Q: What does RPBE//rev-vdW-DF2 give for the surface reaction in which Rh(cod)(Cp)* splits into Rh(cyclo[CH2CH2CHCHCH2CHCHCH])(Cp)* and H* on a Rh(100) slab (cod: 1,5-cyclooctadiene)?
A: The transition-state energy relative to the adsorbed reactant is 1.12 eV and the ETS − E(gas-phase reactant) is 0.84 eV.